According to DFT (r2SCAN), Al incorporated on the Ti sublattice (Al_Ti) in C54-TiSi2 (remark: not checked against measurements) has a lowest principal value of the force dipole tensor (positive when it dilates the crystal) of -1.7 eV, an intermediate principal elastic dipole component (sign convention: positive = expansive) of 1.5 eV and a largest principal value of the elastic dipole tensor (positive for lattice expansion) of 3.9 eV.